At the PBE+D4 level, Rb2HgF4 [I4/mmm] (at 2 GPa) shows an effective mass of electrons of 0.72 m_e.
At the r2SCAN+rVV10 level, SnGe3Se2Te2 [Pm, no. 6] shows an effective mass of electrons of 0.24 m_e.
At the PBEsol level, ZrGe3Si2N8 [Pm, no. 6] shows an effective mass of electrons of 0.36 m_e.
According to PBE, YNbO4 [P-4m2, no. 115] (pressurized to 4 GPa) (remark: doubtful) has an effective mass of electrons of 0.63 m_e.
At the PBEsol level, SnSiO4 [C2/m, no. 12] shows an effective mass of electrons of 0.56 m_e.
According to PBE, TiSnSi2O8 [Immm, no. 71] has an effective mass of electrons of 1.89 m_e.
According to LDA, Cd2HgF6 [P-3m1, no. 164] has an effective mass of electrons of 0.35 m_e.
According to PBE, MgZnO2 [R-3m, no. 166] (under biaxial strain of -2% in the (0001) plane) has an effective mass of electrons of 0.28 m_e.
At the GLLB-SC level, SnSi2Ge3 [C2221] shows an effective mass of electrons of 0.28 m_e.
At the PBEsol level, TiO2(B) [C2/m, no. 12] (+2.4% (001) biaxial strain, out-of-plane dimension fixed) shows an effective mass of electrons of 2.39 m_e. In experiments on unstrained TiO2 (anatase, I41/amd), the electron mass is 1 m_e (approximate).
At the PBEsol level, In4GaScN6 [Cm, no. 8] (with the lattice vectors of In4GaAlN6) shows an effective mass of electrons of 0.17 m_e.
According to LDA, SnGe3Se3Te [Pm, no. 6] (remark: doubtful: the gap is so narrow that the bands may be inverted) has an effective mass of electrons of 0.24 m_e.
At the PBE level, Ge2HfZrO6 [P4/mmm, no. 123] (remark: doubtful) shows an effective mass of electrons of 0.29 m_e.
At the LDA level, BaAl2ZrO6 [P4/mmm, no. 123] shows an effective mass of electrons of 0.60 m_e.
At the r2SCAN level, cubic In2Ge2O7 (pressurized to 6 GPa) shows an effective mass of electrons of 0.23 m_e.
At the LDA level, ScIn2BN4 [C2/m, no. 12] shows an effective mass of electrons of 0.14 m_e.
At the PW91 level, Pb2TlTaO6 [Fm-3m, no. 225] shows an effective mass of electrons of 0.28 m_e.
At the PBEsol level, beta-Si3N4 (pressurized to 10 GPa) shows an effective mass of electrons of 0.49 m_e. In the lab, Si3N4 (amorphous) shows an electron mass of 0.5 m_e (film, approximate value).
According to GLLB-SC, rock-salt BaO [Fm-3m, no. 225] has an effective mass of electrons of 0.54 m_e. Measurements on BaO (phase not stated) find an electron mass of 0.86 m_e (500 to 700 K, polaron, Hall mobility).
According to rev-vdW-DF2, WMoTe4 [P-6m2, no. 187] has an effective mass of electrons of 0.46 m_e.
At the PBE level, BaSrBi4O12 [P2/m] shows an effective mass of electrons of 0.41 m_e.
At the LDA level, MgScGaO4 [R3m, no. 160] (+1.5% uniaxial strain parallel to [0001]) shows an effective mass of electrons of 0.41 m_e.
According to LDA, SnWO5 [I4mm, no. 107] has an effective mass of electrons of 0.92 m_e.
At the PBEsol level, AsNbO4 [Pnna, no. 52] shows an effective mass of electrons of 1.09 m_e.
At the r2SCAN level, HfTiO4 [Pmmm, no. 47] (+1.5% uniaxial strain parallel to [010]) (remark: doubtful) shows an effective mass of electrons of 1.06 m_e.
At the PBE level, Sn2Pt2S7Se [Cm, no. 8] (-1% uniaxial strain parallel to [010]) shows an effective mass of electrons of 0.45 m_e.
At the PBE level, half-Heusler LiCdP [F-43m] shows an effective mass of electrons of 0.08 m_e.
At the PBEsol level, GaInAlN3 [Imm2] (remark: doubtful) shows an effective mass of electrons of 0.30 m_e.
According to optB88-vdW, Sr2TiSnO6 [I4/m, no. 87] has an effective mass of electrons of 0.52 m_e.
According to PBE, CdS [P3m1] has an effective mass of electrons of 0.12 m_e. Measurements on CdS (P63mc) find an electron mass of 0.2 m_e (300 K).
At the PBEsol level, In4P3As [I-42m, no. 121] shows an effective mass of electrons of 0.03 m_e.
At the PBE level, GaAl3O6 [R-3, no. 148] shows an effective mass of electrons of 0.36 m_e.